DFT results

Mn2RuSn in I-4m2, (001) surface, ending in MnRu over MnSn and, on the other side, ending in MnSn over MnRu | r2SCAN | average surface energy of the two slab faces: 1.66 J/m^2 | average isotropic surface stress (positive = tensile): 1.7 N/m
monoclinic zirconium oxide in P2₁/c, (11-1)-oriented surface, top layer O, then O and O, from the bulk band edges | HSE06 | conduction band minimum below the vacuum level: 2.62 eV [measured: ZrO2 (phase not stated): electron affinity = 2.5 eV]
tetragonal ordered Ba₀.₅Sr₀.₅TiO₃ in I4mm, Ti-site vacancy, at the defect's most favorable μ limit | r2SCAN with HSE06 band edges (remark: By its imaginary polar vibration the perfect crystal would distort at 0 K, and these numbers are for the undistorted form) | defect formation energy of the +2 charge state for E_F at the valence band edge: 3.38 eV | defect formation energy of the +1 charge state for E_F at the valence band edge: 3.98 eV | defect formation energy of the 0 charge state for E_F at the valence band edge: 4.94 eV | defect formation energy of the -1 charge state for E_F at the valence band edge: 6.10 eV | defect formation energy of the -2 charge state for E_F at the valence band edge: 7.93 eV | defect formation energy of the -4 charge state for E_F at the valence band edge: 9.16 eV
CaIn2O4 in Fd-3m, In on Ca's site | DD-RSH-CAM (remark: further charges may be stable) | (1+/0) CTL above the VBM: 4.89 eV | (1+/0) CTL below the CBM: 0.05 eV
orthorhombic Ba₄Fe₂O₁₁Y₂ in Pmc2₁, (110)-oriented surface, top layer O, then 2 O | r2SCAN+U | outward shift δz of outer O atoms with respect to mid-slab: -0.10 angstrom
monoclinic Ag₂Br₈NaOs in P2/m | r2SCAN+rVV10 | exfoliation energy normalised by in-plane area: 14.8 meV/Å^2 | E_exf per atom: 68 meV per atom | monolayer ionization energy: 6.39 eV
cubic ordered GaSb₀.₁₂₅As₀.₈₇₅ in F-43m, (100)-oriented surface, top layer a half-occupied layer of Ga, then SbAs₃, from the bulk band edges | r2SCAN | E_vac − E_VBM: 4.68 eV
orthorhombic Ba₃S₂Se₅Th in Imm2, Br dopant on a S site | r2SCAN+rVV10 with HSE06 band edges | (1+/0) CTL above the VBM: 0.82 eV | (1+/0) CTL below the CBM: 1.66 eV | (0/1−) CTL above the VBM: 0.87 eV | (0/1−) CTL below the CBM: 1.61 eV
sulvanite Cu3NbS4 in P-43m, (110) surface, ending in half a plane of Cu2S2 over CuNbS2, from the bulk band edges | r2SCAN | E_vac − E_VBM: 5.03 eV
monoclinic C₃Ta₂V₂ in C2/m, (31-1)-oriented surface, top layer V, then Ta₂C₃ | r2SCAN | directionally averaged tensile surface stress: 3.6 N/m
monoclinic Al₂Cu₃GaSe₆ in C2, (111)-oriented surface, top layer 3 Cu, then 3 Se, 3 Cu, 3 Se and 3 Al, from the bulk band edges | HSE06 | E_vac − E_VBM: 5.73 eV
hexagonal gadolinium scandium oxide in P6₃/mmc, (10-10)-oriented surface, top layer ScO₂, then Gd₂O₂, from the bulk band edges | r2SCAN | E_vac − E_VBM: 5.69 eV